First-principles data

formula; system; functional; remark; ∫(ρ↑ − ρ↓) dV over the atom's Voronoi cell [electrons]
c-Si; substitutional indium impurity complexed with a substitutional zinc impurity, charge 0, spin 1/2, about Cs symmetry, nucleus: Si with 3 Si at 2.32 to 2.36 Å and 1 In at 2.54 Å, 4.56 Å from the atom with the most spin, mean of 2 alike; r²SCAN on HSE06 geometries; the cell is far too small for this state; 0.040